Calculated properties

formula	space group	theory	wavelength at the reflectance minimum [nm]	reflectivity at the dip wavelength [%]
La6Ge2AsSe3	C2/m	r2SCAN+rVV10	600	28